Calculations on one Cl2 molecule in Si30C10O55H30 model of organosilicate glass (SiCOH) with a methyl-to-silicon ratio of 1:3 (lowest-energy solute site in one amorphous cell, centred 2.81 Å from the nearest atom of the solute-free host, minimum solute–host separation r(Cl–H) = 2.78 Å) with r2SCAN on r2SCAN+rVV10 geometries (remark: not checked against measurements; the glass is a bond-switching model) yield a solution energy (relative to the free gas, negative if bound) of -0.24 eV.
Calculations on the reaction O-[C5H15N2Si]* + HfCl4 → O-HfCl3* + [C5H15N2Si]Cl at a full inhibitor layer of tris(dimethylamino)(methyl)silane (bound by SiMe(NMe2)3 + H* → SiC5H15N2* + C2H7N; 1.4 per nm²), less one molecule per cell, on amorphous SiO2 surface with an OH density of 4.1 nm⁻² (lateral cell area 1.45 nm², under 10 Pa of gas) with transition-state theory on optB88-vdW//r2SCAN+rVV10 (remark: not checked against measurements; one patch of a glass that a learned potential made; the slab has a lower form; with estimated vibrations) yield a log10 of the rate constant from the adsorbed state in s⁻¹ at 250 °C of -5.0.
With r2SCAN+rVV10, we obtain for the AbA CaC AcA CbC BcB polytype of 5-layer WSe2 (sites labeled bottom to top, uppercase for anions and lowercase for cations) (remark: not checked against measurements) a ΔV (electrostatic potential averaged over atomic sites, layer 2 − layer 1, counted from the bottom) of 53.7 mV, a transferred electron density Δn from layer 1 (lower) to layer 2 (upper) of -1.48 ×10¹² cm⁻², a ΔV (electrostatic potential averaged over atomic sites, layer 3 − layer 2, counted from the bottom) of 0.2 mV, a transferred electron density Δn from layer 2 (lower) to layer 3 (upper) of 0.00 ×10¹² cm⁻², a ΔV (electrostatic potential averaged over atomic sites, layer 4 − layer 3, counted from the bottom) of -47.6 mV and a transferred electron density Δn from layer 3 (lower) to layer 4 (upper) of 1.45 ×10¹² cm⁻².
With rev-vdW-DF2, we obtain for the Co(PF3)2/Co(0001) adsorption system (remark: a bond is so stretched that an adsorbate may be little more than its pieces; a ligand is bound by another atom than usual) a shortest adsorbate-surface Co-Co bond length of 2.22 angstrom, a d_min(P–Co), adsorbate P to surface Co of 2.05 angstrom and a length of the longest F-P bond within the adsorbed species of 1.65 angstrom.